{"formula": "Cs3Bi2Br9", "sg": "P-3m1", "case": "(10-10) surface, ending in 2 Br over CsBiBr, 2 Br and CsBiBr, from the bulk band edges", "xc": "DFT-HSE06", "valence band maximum below the vacuum level [eV]": 6.5}
{"formula": "WCa2O5", "sg": "C2", "case": "(100) slab, outermost layer O, subsurface Ca, from the bulk band edges", "xc": "DFT-HSE06", "valence band maximum below the vacuum level [eV]": 6.5}
{"formula": "SnCa2O4", "sg": "Pbam", "case": "(110) slab, outermost layer Ca, subsurface O, from the bulk band edges", "xc": "DFT-r2SCAN", "valence band maximum below the vacuum level [eV]": 4.7}
{"formula": "β′-MoO3", "sg": "P2_1/c", "case": "(001) slab, outermost layer half a plane of O, subsurface Mo2O3, O, O, Mo2O3 and 4 O, from the bulk band edges", "xc": "DFT-HSE06", "valence band maximum below the vacuum level [eV]": 8.9, "measured": "MoO3 (Pnma): ionisation energy 9.5 eV"}
{"formula": "SiC", "sg": "P3m1", "case": "(11-20) slab, outermost layer SiC, subsurface SiC, from the bulk band edges", "xc": "DFT-HSE06", "valence band maximum below the vacuum level [eV]": 6.5, "measured": "SiC (cubic, F-43m): ionisation energy 7 eV (photoemission threshold)"}
{"formula": "BiTe2Br4", "sg": "P-1", "case": "(01-1) slab, outermost layer 2 Br, subsurface TeBr2, from the bulk band edges", "xc": "r2SCAN+rVV10", "valence band maximum below the vacuum level [eV]": 6.8}
{"formula": "TaZnO3", "sg": "P-1", "case": "(010) slab, outermost layer Ta, subsurface half a plane of O and Zn, from the bulk band edges", "xc": "DFT-r2SCAN", "valence band maximum below the vacuum level [eV]": 6.7}
{"formula": "MoGdO4", "sg": "I4_1/amd", "case": "(110) slab, outermost layer half a plane of O, subsurface half a plane of GdMo, half a plane of O and 2 O, from the bulk band edges", "xc": "r2SCAN+U", "valence band maximum below the vacuum level [eV]": 5.1}
{"formula": "MgB7", "sg": "Imma", "case": "(110) slab, outermost layer Mg, subsurface 2 B, from the bulk band edges", "xc": "DFT-r2SCAN", "valence band maximum below the vacuum level [eV]": 4.8}
{"formula": "BaSeO4", "sg": "Pnma", "case": "(210) slab, outermost layer O, subsurface O and 2 O, from the bulk band edges", "xc": "DFT-HSE06", "valence band maximum below the vacuum level [eV]": 9.0}
{"formula": "BaNi2P2O8", "sg": "R-3", "case": "(0001) slab, outermost layer half a plane of Ba, subsurface O, from the bulk band edges", "xc": "DFT-HSE06", "valence band maximum below the vacuum level [eV]": 5.8}
{"formula": "Ba2(O2)F2", "sg": "C2/m", "case": "(110) surface, ending in BaF over O, from the bulk band edges", "xc": "DFT-HSE06", "valence band maximum below the vacuum level [eV]": 3.7}
{"formula": "IrZnF6", "sg": "R-3", "case": "(0001) slab, outermost layer half a plane of Zn, subsurface 3 F, from the bulk band edges", "xc": "DFT-r2SCAN", "valence band maximum below the vacuum level [eV]": 7.9}
{"formula": "BaYCuS3", "sg": "Cmcm", "case": "(130) surface, ending in Cu over Ba, from the bulk band edges", "xc": "DFT-HSE06", "valence band maximum below the vacuum level [eV]": 4.6}
{"formula": "ZnIr2S4", "sg": "Fd-3m", "case": "(100) surface, ending in half a plane of Zn over 2 S, from the bulk band edges", "xc": "DFT-HSE06", "valence band maximum below the vacuum level [eV]": 5.8}
{"formula": "rhombohedral CsGeCl3", "sg": "R3m", "case": "(10-10) surface, ending in 2 Cl over CsGe, from the bulk band edges", "xc": "DFT-HSE06", "valence band maximum below the vacuum level [eV]": 5.2}